Calculated properties

[r2SCAN + SOC] Tl2CsClF2 (No. 11): valence spin splitting = 0.00 meV, valence spin splitting coefficient α = 0.00 eV Å, conduction spin splitting = 0.00 meV, conduction spin splitting coefficient α = 0.00 eV Å
[r2SCAN+U+rVV10] VLiRb2Br6 (No. 12): energy above hull = 0.0 meV/atom, density = 4.02 g/cm³
[HSE06] Sn2RaCl6 (No. 12): theoretical band gap = 3.97 eV
[r2SCAN+U+rVV10 shifted to the HSE06 gap] TiMgKBr6 (No. 9): theoretical onset above band gap = 1.12 eV, onset of direct absorption at 10 per μm = 3.96 eV, direct absorption at 589 nm = 0.00 per μm, efficiency of an ideal solar cell 0.5 μm thick by direct absorption = 2.7 %
[r2SCAN] Pt2PdNb (No. 59): elastic constant (C44) = 100 GPa, elastic constant (C55) = 73.0 GPa, elastic constant (C66) = 57.9 GPa
[r2SCAN] Ga2ZnCa4 (No. 166): absorption of a small sphere in water (400 to 700 nm) = 26 μm²/μm³, absorption of a small sphere in water (700 to 1350 nm) = 7.3 μm²/μm³
[r2SCAN] Al2In2Ba3 (No. 12): elastic constant (C44) = 25.7 GPa, elastic constant (C55) = 21.1 GPa, elastic constant (C66) = 9.4 GPa, elastic constant (C15) = 1.2 GPa, elastic constant (C25) = -0.6 GPa, elastic constant (C35) = 10.4 GPa
[r2SCAN] La6CoPd2 (P21/c): electrons per atom (filled shells, Pd 4d) = 9.2, band centre from the Fermi level (filled shells, Pd 4d) = -3.49 eV